Computed values

When a sheet of Zr3S3Se2Te (space group Cm) (2 layers) is calculated with HSE06+D3 (remark: doubtful), the electron affinity χ is 5.0 eV. We ran DFT-r2SCAN on the (010) LaO2 surface (space group Immm) (13.2 Å thick film) and found that its electron affinity χ is 1.4 eV. We ran rVV10 on an ultrathin sheet of MoTlOI4 (space group C2) (thickness 1 layer) (remark: not the ground state) and found that its electron affinity χ is 5.4 eV. When the (110) K2PuCl6 surface (space group C2/m) (17.6 Å thick film) is calculated with DFT-HSE06, the electron affinity χ is 4.9 eV. When the (001) ScBiO4 surface (space group P2/c) (10.6 Å thick film) is calculated with rVV10, the electron affinity χ is 6.3 eV. When the (100) face of ZnSe (zinc monoselenide) (space group P42/mnm) (10.3 Å thick film) is calculated with DFT-HSE06, the electron affinity χ is 3.5 eV. Experiment gives ZnSe (F-43m) an electron affinity of 4.09 eV (approximate value). We ran N12-SX on the (110) Cu2SnS2Se surface (space group Cmc21) (5.8 Å thick film) and found that its electron affinity χ is 4.0 eV. When the (110) La2Pd2O5 surface (space group P42/m) (9.4 Å thick film) is calculated with DFT-PBEsol, the electron affinity χ is 2.4 eV. We ran DFT-r2SCAN on the (100) MgAl2GeN4 surface (space group I-42m) (9.0 Å thick film) and found that its electron affinity χ is 5.8 eV. We ran DFT (LDA) on an ultrathin sheet of Hf3TiS5Se3 and found that its electron affinity χ is 5.6 eV. We ran DFT (LDA) on the (100) Na2AgAsS4 surface (space group I-4) (3.5 Å thick film) and found that its electron affinity χ is 4.1 eV. When the (110) SrSbS2I surface (space group P21/m) (16.8 Å thick film) is calculated with HISS, the electron affinity χ is 3.7 eV. When the (001) MgZnO2 surface (space group I41/amd) (4.3 Å thick film) is calculated with DFT-r2SCAN, the electron affinity χ is 2.9 eV. When the (010) LiSeAsS surface (space group Cm) (13.2 Å thick film) is calculated with DFT-PBEsol, the electron affinity χ is 4.6 eV. We ran HSEsol on the (001) surface of CaCoF4 (space group I41/a) (5.5 Å film) and found that its electron affinity χ is 2.3 eV. We ran DFT-PBEsol on a (100) surface slab of Ca4GeS5 (thickness t ≈ 9 Å (ordered-cell indices), Pb substitution at the outermost Ca sites) and found that its electron affinity χ is 2.7 eV.